Calculated properties

Q: What does HSE06 give for C on Si's site near the interface of nitrided SiO2 on the polar faces of 4H-SiC (in amorphous SiO2, 1.9 Å from interface 2 (nitrided SiO2 on C-face 4H-SiC(000-1)), site bonded to 4 O) (remark: one site in one model; this method missed its lab check)?
A: The trap energy ET − EV for the +2/+1 transition, with EV of 4H-SiC is 0.23 eV, the ε(+2/+1) relative to the conduction band minimum of 4H-SiC, measured downward is 2.90 eV, the defect level (+2/+1) above EV of a-SiO2 is 2.52 eV, the trap level (+2/+1) below EC of a-SiO2 is 4.95 eV, the trap energy ET − EV for the +1/0 transition, with EV of 4H-SiC is 0.55 eV and the ε(+1/0) relative to the conduction band minimum of 4H-SiC, measured downward is 2.58 eV.